Calculated properties

We ran ωB97M-V//ωB97X-D3(BJ) on gas-phase bond cleavage in SnO2⁻ yielding SnO + O⁻ (remark: not checked against measurements) and found that its dissociation energy at 0 K is 3.17 eV.
When the gas-phase dissociation WO2⁻ → WO⁻ + O is calculated with ωB97M-V//ωB97X-D3(BJ) (remark: not checked against measurements), the dissociation energy at 0 K is 7.75 eV.
When the gas-phase dissociation InOF⁺ → InO + F⁺ is calculated with ωB97M-V//ωB97X-D3(BJ) (remark: not checked against measurements), the dissociation energy at 0 K is 11.62 eV.
We ran ωB97M-V//ωB97X-D3(BJ) on the dissociation of gaseous InBr3⁺ into InBr2 and Br⁺ (remark: not checked against measurements) and found that its dissociation energy at 0 K is 4.63 eV.